Formula; Space group; System; Functional; E_surf [J m⁻²]
monoclinic HfVO4; C2/m, monoclinic; (001)-oriented surface, outermost layer O, subsurface O and HfV; r²SCAN+U; 1.12
CeCo2Ge2; I4/mmm; (103) surface, ending in Co over Ge; r2SCAN meta-GGA; 1.31
monoclinic perovskite bismuth scandate; -; (110)-oriented surface, outermost layer a half layer of Sc, subsurface O; r2SCAN meta-GGA; 1.13
hexagonal Y3CuSnS7; P63, hexagonal; (10-10)-oriented surface, outermost layer S, subsurface S and Y; r2SCAN meta-GGA; 0.58
monoclinic CsUO2(SeO3)Cl; P21/c, monoclinic; (010)-oriented surface, outermost layer Cl, subsurface O, O, USe, 2 O and O; r2SCAN meta-GGA; 0.26
hexagonal Y3Mg3Ir2Pd; P-62m, hexagonal; (10-10)-oriented surface, outermost layer a half layer of YMgPd, subsurface Mg; r2SCAN meta-GGA; 1.28
tetragonal ordered Cu3Ta0.5Nb0.5S4; P-4m2, tetragonal; (110)-oriented surface, outermost layer a half layer of Cu, subsurface 4 S; r2SCAN meta-GGA; 0.50
monoclinic MgGa4O7; C2/c, monoclinic; (31-1)-oriented surface, outermost layer 2 O, subsurface Ga2O; r2SCAN meta-GGA; 1.09